DFT results

PET-OMat-S (machine-learned potential) predicts that a $\mathrm{Be_{Mg}}$ center in pyrite-type MgO$_{2}$ (1 in 16) has a ΔE$_{sub}$ of 1.48 eV.